We ran LAK on r²SCAN geometries on an O atom (bonded to 1 In, 1 Ga and 1 Zn; to 1 In, 1 Ga and 2 Zn without the defect; 3.36 Å from the defect) at interstitial H (charge -1; as H on metal; nearest metals Zn at 1.6 Å, Ga at 1.8 Å, Zn at 2.9 Å, Ga at 3.0 Å and Ga at 3.3 Å) in non-crystalline In–Ga–Zn oxide with [In]:[Ga]:[Zn] = 1:1:2 (remark: such values missed their lab check; a learned potential made the glass; usually not the lowest form at this charge; includes a lasting rearrangement of the glass) and found that its ¹⁷O quadrupolar coupling constant C_Q is 3.83 MHz. When a C atom (in C5H14OSbSeSi; bonded to 3 H and Si; one of 3 alike) of the adsorbed product of the step O-Sb(OEt)2* + Se(SiMe3)2 → O-Sb(OEt)(Se(SiMe3))* + SiMe3(OEt) (earlier: Sb(OEt)3 binds at O-H and loses OEt as EtOH) on α-cristobalite SiO2(101) with 4.9 single silanols per nm² (coverage 0.61 per nm²) is calculated with HSE06 ΔSCF on r²SCAN+rVV10 geometries (remark: not checked against measurements; the product may have lower forms; less sure, as electrons probably drifted into a level that the hole pulls down), the core-level C 1s binding-energy shift (relative to C bonded to 3 H and Si in gaseous Se(SiMe3)2) is 0.04 eV. When the point defect $\mathrm{La_{Al}}$ in PtAl$_2$ [No. 225] (rich limits set by the pure elements or spontaneous vacancies, ignoring other compounds) is calculated with r2SCAN (remark: not checked against measurements; may not be converged with the cell's size), the solution energy of La under Pt-rich conditions, relative to bulk La is 0.07 eV and the solution energy of La under Al-rich conditions, relative to bulk La is 1.52 eV. We ran r2SCAN on a free-standing 0.71 nm thick (10-10) film of Ta$_2$N [No. 164] (8 atomic layers, both faces Ta-terminated and cut 0.89 Å above the next Ta layer) (remark: this method missed its lab check on elements' work functions; magnetic here, unlike the bulk, perhaps spuriously) and found that its work function Φ is 4.20 eV. When thermal ALD of NiSi on Ni/Si-terminated NiSi(010) (axes b < a < c) from Ni(CH2CHCH2)Cp, then SiH4, then H2 (doses: 10 Pa for 2 s then 100 Pa for 10 s then 100 Pa for 10 s, with 5 s purges) is calculated with a mean-field microkinetic model on rev-vdW-DF2 (worse than guessing on published processes) (remark: this model missed its lab check; growth from the precursor alone may be false; the precursor already loosens a ligand as it lands; the model has no sink for the precursor's carbon, so any that stays limits growth; saturation is unsure, as dense layers rebuild the surface; self-limited growth, off the film's composition; the amount may depend on the film's assumed reach), the net Ni atom uptake per ALD cycle at 400 °C is 28 atoms/nm² and the net Si atom uptake per ALD cycle at 400 °C is 56 atoms/nm². We ran r²SCAN ΔSCF on HSE06 geometries on a Si atom (bonded to 1 N at 1.74 Å and 3 Si at 2.34 to 2.51 Å; bonded to the added N; 1.1 Å into the Si from the interface) at an O vacancy with added NH (charge 0; 0.2 Å into the amorphous Si4O5N2 from the interface) in a stack of Si$_4$O$_5$N$_2$/Si(001) (remark: atoms' shifts narrowly missed their lab check; one small model of the interface; the frozen core made Si's shifts 12% too large in test molecules) and found that its Si 2p core-level shift relative to the mean binding energy inside defect-free Si is 0.63 eV. When an ordered monolayer of the thiol C18H38S (R-SH → RS* + ½ H2, R = octadecyl) on unmodified copper (110) (3.72 molecules per nm², 1 per cell) is calculated with r²SCAN+rVV10 on rev-vdW-DF2 geometries (remark: this kind of calculation missed its lab check; without the metal adatoms that real thiolates bind; such changes were mostly too negative; a thicker slab binds a little more weakly), the work function shift ΔΦ on coating is -0.63 eV. We ran ωB97X-D3(BJ) on the activated complex through which ReF$_6$ and SiH$_2$Cl$_2$ exchange ligands in the gas phase to form ReHF$_5$ and SiHCl$_2$F (doublet path) and found that its bond-breaking Re···F distance is 1.95 Å, its Mayer bond order (MBO) of the Re–F bond being broken is 0.73, its bond-breaking Si···H distance is 1.54 Å, its Mayer bond order (MBO) of the Si–H bond being broken is 0.58, its forming Re–H bond length is 1.86 Å and its Mayer bond order of the forming Re-H bond is 0.36. We ran rev-vdW-DF2 on the reaction Ti(N(CH3)2)2Cl2* → Ti(CH3NCH2)(N(CH3)2)Cl2* + H* on Al-terminated γ-TiAl(110) precovered with 7.3 Cl per nm² (1.37 nm² cell) (remark: this method missed its lab check on clean surfaces' barriers; the layer has a lower arrangement that the search missed; the barrier may be too high, as the path starts above the reactants' lowest state; the surface itself rearranges; counts from the reactant's rearranged layer; the top may be too high, as its layer is in a higher form than the reactant's; the search may have missed a lower arrangement of the layer; may include a further rebuilding of the surface; the layer is metastable; the barrier may be too low, as DFT didn't follow the whole path; it binds differently on the clean surface) and found that its transition-state destabilization relative to the clean surface, both energies referenced to the gas (positive = less stable) is 1.03 eV. When an O atom (bonded to 1 In and 2 Ga at 1.91 to 2.06 Å) in indium gallium oxide (amorphous, 1 In per 5 Ga) (defect-free, quenched sample 5) is calculated with r2SCAN (remark: such values missed their lab check; a learned potential made the glass), the ¹⁷O quadrupolar coupling constant C_Q is 4.94 MHz and the EFG tensor asymmetry is 0.21. We ran one-shot HSE06 on r²SCAN+rVV10 orbitals and geometries on a free-standing (101) film of 8 cation layers cut from polar orthorhombic (Pca21) Hf0.5Zr0.5O2 (polar axis c, Hf and Zr in alternate planes, 1×2 cell, with 1 × (O²⁻ added on the positive face and O²⁻ taken off on the negative face) per 74 Å² cell) (remark: not checked against measurements) and found that its surface energy (mean of both faces) is 1.69 J m-2, its E − E(bulk monoclinic P21/c) is 549.9 meV per cation and its polymorph energy of the bulk from which the slab was cut, measured from the monoclinic (P21/c) bulk is 66.1 meV per cation. When gaseous SiH2MeCl (name: chloro(methyl)silane) is calculated with G0W0@ωB97X-D3(BJ)//ωB97X-D3(BJ), the ionisation energy of occupied level 7, counted from the highest, degenerate levels grouped is 17.8 eV. When one HF molecule in Si$_{40}$O$_{70}$ model of amorphous SiOₓ with x = 1.75 (at one cell's bottleneck, centred 2.72 Å from the nearest atom of the undisturbed glass, closest contact H to O 2.05 Å, at the transition state) is calculated with r²SCAN+rVV10 (remark: the glass is a bond-switching model), the largest harmonic wavenumber of the guest species with the host immobilized is 3970 cm^-1, the 2nd highest harmonic eigenfrequency of the guest with the glass immobilised is 350 cm^-1, the guest harm. vib. freq. (3rd highest, glass fixed) is 170 cm^-1, the harmonic vibrational frequency of the guest's 4th highest mode with the glass atoms frozen is 80 cm^-1 and the harmonic vibrational frequency of the guest's 5th highest mode with the glass atoms frozen is 70 cm^-1. When a Zn atom (neighbours O at 1.97, 2.00, 2.04, 2.11 and 2.13 Å; nearest metal In at 3.10 Å; 2.47 Å from the defect) at interstitial H (charge +1; as a hydroxyl; nearest metals Zn at 2.3 Å, Zn at 2.5 Å, Zn at 2.8 Å, Ga at 3.1 Å and Zn at 3.1 Å) in non-crystalline In–Ga–Zn oxide with [In]:[Ga]:[Zn] = 3:1:2 is calculated with r2SCAN (remark: not checked against measurements; a learned potential made the glass; without the cell's charged background, about 0.2 eV higher per unit of positive charge; with the core hole its sign may differ), the initial-state Zn 1s core-level binding energy shift relative to the Zn average in the defect-free film is -0.36 eV and the initial-state Zn 1s core-level shift (CLS) from the same atom's binding energy in the pristine structure is -0.51 eV. When the conversion of aqueous [Ga(C$_5$H$_7$O$_2$)(H$_2$O)$_4$]²⁺ to [Ga(C$_5$H$_7$O$_2$)$_2$(H$_2$O)$_2$]⁺ with uptake of one C$_5$H$_7$O$_2$⁻ and loss of 2 H$_2$O (ligand, in any protonation state: acetylacetonate) is calculated with ωB97M-V/SMD//B3LYP-D4 with 12 explicit outer waters (remark: this method missed its lab check; the method's mean absolute error on like measurements is 2.5 log units), the log10 of the association constant at 25 °C is 11.0 and the ΔG° of reaction at 25 °C is -62.5 kJ mol⁻¹. When interstitial C near the interface of Al2O3 on 4H-SiC(0001) (1.1 Å into the amorphous Al2O3 from interface 1, the Si face, (0001), of 4H-SiC against Al2O3, bonded to 1 Al + 2 O at charge +2, bonded to 3 Al + 1 O at charge -2) is calculated with HSE06 (remark: one site in one model; includes a wider rearrangement of the stack; this method missed its lab check), the E$_t$ − E$_v$ (+1/0), a-Al$_2$O$_3$ is 3.29 eV and the depth of the (+1/0) defect level below the conduction band edge of amorphous Al$_2$O$_3$ is 2.15 eV.